According to DFT (r2SCAN), an H atom (neighbours Ga at 1.62 Å (which has 4 O), Ga at 2.13 Å (3 O); nearest O at 2.60 and 2.74 Å) at an O vacancy holding one H (charge 0; as H on metal; the missing O was bonded to 3 Ga; nearest metals Ga at 1.8 Å, Ga at 2.0 Å, Ga at 2.2 Å, Ga at 3.2 Å and Ga at 3.3 Å) in amorphous-phase Ga$_{2}$O$_{3}$ (remark: a learned potential made the glass; this form is never the stable one in HSE06) has a net s spin on the atom (in its PAW sphere) of 0.010 electrons.
According to HSE06 on r²SCAN geometries, an O atom (neighbours Ga at 1.81 Å (which has 3 O), Ga at 1.86 Å (4 O), Zn at 2.03 Å (3 O); 2.88 Å from the defect) at an O vacancy (charge +1; the missing O was bonded to 3 Ga; nearest metals Ga at 1.6 Å, Ga at 1.7 Å, Ga at 2.6 Å, Ga at 3.3 Å and Ga at 3.4 Å) in gallium zinc oxide (amorphous, 5 Ga per 1 Zn) (remark: a learned potential made the glass; the structure isn't a minimum in HSE06; this form is never the stable one in HSE06) has a net s spin on the atom (in its PAW sphere) of 0.005 electrons and a net p spin on the atom (in its PAW sphere) of 0.103 electrons.